Calculated properties

formula & theory & remark & Ec(film) - Ec(substrate) [eV] \\
\hline
Fm-3m PbSe(100) on F-43m BP(110) & r2SCAN+rVV10 with HSE06 band edges & this method missed its lab check & -1.44 \\